Formula  System  Functional  Remark  Result
wurtzite gallium nitride  Ga vacancy, q = -3  r2SCAN meta-GGA  -  mean Bader charge on 3 N atoms at 2.1 Å from the defect centre -1.58 e; q$_{Bader}$(N) for one atom 2.2 Å from the defect center -1.59 e; mean Bader charge on 12 Ga atoms at 3.1 Å from the defect centre 1.61 e
β-Si$_3$N$_4$ (0001) with surface densities of 6.0 nm⁻² for NH$_2$ and 6.0 nm⁻² for NH  N atom (in C6H23HfN6Ti; bonded to 2 H, Hf and Ti) of the adsorbed product of the step Hf-N-H* + Ti(NMe2)4 → Hf-N-Ti(NMe2)3* + HNMe2 (earlier: HfCl4 binds at N-H and loses Cl as HCl, then NH3 replaces the grafted group's Cl with NH2, releasing HCl (three times)), θ = 0.67 nm⁻²  r2SCAN on r2SCAN+rVV10 geometries  the product may have lower forms  N Bader charge (ground state) -1.41 e; final-state Bader charge of N, including the core-hole charge -1.29 e; change in adsorbate Bader electron population from the ground state to the core-hole state (overestimates electron transfer) 0.18
non-crystalline SiO$_2$ carrying 4.1 OH per nm² of surface  N atom (in a molecule with no bond to the surface; bonded to 2 C and Si; accepting an H bond from O) of intact adsorbed SiH2(NEt2)2, θ = 0.69 nm⁻²  r2SCAN on r2SCAN+rVV10 geometries  one small patch, and a learned potential made the glass; the surface is metastable, as it has a lower form  N Bader charge (ground state) -1.52 e; final-state Bader charge of N, including the core-hole charge -1.34 e; change in adsorbate Bader electron population from the ground state to the core-hole state (overestimates electron transfer) 0.10